DFT results

crystal; case; functional; remark; log10(r_net / s⁻¹) per site at 150 °C, competing reactions neglected; log10(r_net / s⁻¹) per site at 250 °C, competing reactions neglected; log10(r_net / s⁻¹) per site at 350 °C, competing reactions neglected; log10(r_net / s⁻¹) per site at 450 °C, competing reactions neglected
a-SiO2 with a Si-CH3 coverage of 4.1 nm⁻²; reaction HfCl4 → HfCl3* + Cl* (opening one of the surface's Si-O bonds), supercell area 1.45 nm², p_gas = 10 Pa; transition-state theory on optB88-vdW//r²SCAN+rVV10; "r2SCAN+rVV10 missed its lab check on sticking probabilities; an unconfirmed saddle; may include the release of crowding strain; one patch of a glass that a learned potential made; the slab may have a lower form; with estimated vibrations"; -11.4; -9.2; -7.6; -6.5